DFT results

When gold-site platinum (Pt_Au) in AuNb3 (space group Pm-3n, #223) (substitution level 1/8) is calculated with r2SCAN (remark: doubtful: it includes the strain energy of another functional's geometry), the substitution energy is -1.31 eV.
We ran rSCAN on antimony-site germanium (Ge_Sb) in Al2AsSb (space group R3m, #160) (substitution level 1/7) (remark: doubtful: it includes the strain energy of another functional's geometry) and found that its substitution energy is 0.88 eV.
We ran PET-OMAD-S+D3(BJ) (machine-learned potential) on Zr substituting for Hf (site 4 of 5) in HfSSe (space group P3m1) (1 in 15) and found that its substitution energy is -0.03 eV.
We ran PBE on gallium-site silicon (Si_Ga) in GaAl3Sb2As2 (space group Fmm2, #42) (substitution level 1/4) (remark: doubtful) and found that its substitution energy is 1.23 eV.
We ran r²SCAN+rVV10 on germanium-site arsenic (As_Ge) in Ru2ThGe2 (space group I4/mmm, #139) (substitution level 1/10) (remark: doubtful: it includes the strain energy of another functional's geometry) and found that its substitution energy is -0.33 eV.
We ran PET-MAD-S 1.6 (machine-learned potential) on As substituting for Te in Hf2SSe2Te (space group P3m1) (1 in 4) (remark: doubtful: it includes the strain energy of another functional's geometry) and found that its substitution energy is 1.08 eV.
When niobium-site tantalum (Ta_Nb) in NbSiC2 (space group P63mc, #186) (substitution level 1/8) is calculated with LDA, the substitution energy is -0.12 eV.
When carbon-site nitrogen (N_C) in SnSi2CGe2 (space group P3m1, #156) (substitution level 1/4) is calculated with r²SCAN+D3(BJ) (remark: doubtful: it includes the strain energy of another functional's geometry), the substitution energy is -0.72 eV.
We ran r²SCAN+D3(BJ)-ATM on oxygen-site nitrogen (N_O) in rutile SnO2 (space group P42/mnm, #136) (substitution level 1/32) and found that its substitution energy is 4.58 eV.
When cobalt-site silicon (Si_Co) in Co2NiS4 (space group I41/amd, #141) (substitution level 1/8) is calculated with r2SCAN, the substitution energy is -0.27 eV.
We ran PBE on aluminum-site indium (In_Al) (site 1 of 2) in AlGa3Sb4 (space group Pm, #6) (substitution level 1/4) and found that its substitution energy is 0.16 eV.
When niobium-site molybdenum (Mo_Nb) in PNbS4 (space group I-4, #82) (substitution level 1/8) is calculated with r²SCAN+D3(BJ)-ATM, the substitution energy is 1.12 eV.
We ran PBE on oxygen-site phosphorus (P_O) (next to 1 Cd, 1 Mg and 4 Zn) in ZnCdMg2O4 (space group P4mm, #99) (substitution level 1/16) and found that its substitution energy is 4.02 eV.
When molybdenum-site indium (In_Mo) in MoTiSe4 (space group P-6m2, #187) (substitution level 1/4) is calculated with PBE+D3(BJ), the substitution energy is 3.93 eV.
When gallium-site germanium (Ge_Ga) in GaInN2 (space group R3m, #160) (substitution level 1/7) is calculated with PBE, the substitution energy is 1.06 eV.
When F substituting for O in β-TaNO (space group P21/c) (1 in 8) is calculated with r2SCAN, the substitution energy is 0.71 eV.
When silicon-site aluminum (Al_Si) in CrSiTe3 (space group R-3, #148) (substitution level 1/6) is calculated with LDA (remark: doubtful: it includes the strain energy of another functional's geometry), the substitution energy is -0.13 eV.
We ran MACE-MPA-0 (machine-learned potential) on scandium-site yttrium (Y_Sc) (site 2 of 2) in Al2Sc3N5 (space group C2/m, #12) (substitution level 1/9) and found that its substitution energy is 1.24 eV.
When phosphorus-site sulfur (S_P) (8-fold site) in Sr3P4 (space group Cc, #9) (substitution level 1/16) is calculated with MACE-MPA-0+D3(BJ) (machine-learned potential), the substitution energy is -0.85 eV.
We ran r2SCAN on selenium-site phosphorus (P_Se) (next to 2 Sn and 1 Zr) in SnZrSe4 (space group P2/m, #10) (substitution level 1/16) (remark: doubtful: it includes the strain energy of another functional's geometry) and found that its substitution energy is 1.91 eV.
We ran SevenNet-0 (machine-learned potential) on hafnium-site niobium (Nb_Hf) in ZrHfSi2O8 (space group I-4m2, #119) (substitution level 1/4) and found that its substitution energy is 3.58 eV.
When sodium-site potassium (K_Na) in InNaCs2F6 (space group Fm-3m, #225) (substitution level 1/4) is calculated with SevenNet-0 (machine-learned potential), the substitution energy is 0.04 eV.
We ran PBE on P substituting for O in IrO2 (space group P42/mnm) (1 in 16) (remark: doubtful) and found that its substitution energy is 2.13 eV.
When Hg substituting for Ga in GaAl3O6 (space group R3) (1 in 4) is calculated with PET-OMat-S+D3(BJ) (machine-learned potential), the substitution energy is 6.20 eV.